DFT results

Al5P3AsSb (space group R3m), (11-20) surface, 8.0 Å film
functional: DFT-HSE06
γ_surf: 0.75 J/m^2

tetragonal Hf2CuIn (space group I4/mmm), (100) surface plane, thickness t = 6.6 Å
functional: DFT-r2SCAN
γ_surf: 1.79 J/m^2

monoclinic Ca3Mg2Ag (space group C2/m), neutral silver-on-magnesium antisite (Ag_Mg) (next to 4 Ag, 8 Ca and 2 Mg), 36-atom supercell
functional: r²SCAN+SOC
density of states N(E) averaged over approximately E_F ± 0.4 eV: 0.732 states/eV per atom

orthorhombic Ba3Sr3Mg2 (space group Immm), (100) surface plane, thickness t = 8.9 Å
functional: r²SCAN+SOC
work function Φ: 2.50 eV

rhombohedral MoPd4 (space group R-3m), (10-11) surface plane, thickness t = 9.5 Å
functional: DFT-PBEsol
work function Φ: 4.82 eV

tetragonal sodium aluminium hydride (space group I41/a), (101) surface plane, thickness t = 9.0 Å
functional: DFT (LDA)
electron affinity: 1.55 eV

hexagonal lanthanum(III) bromide (space group P63/m), (0001) surface plane, thickness t = 6.7 Å
functional: DFT (LDA)
electron affinity: 3.65 eV

ZrIrCuAl (space group F-43m)
functional: PET-OMat-S (machine-learned potential)
lowest zone-center optical phonon frequency (negative if imaginary): 91.49 cm⁻¹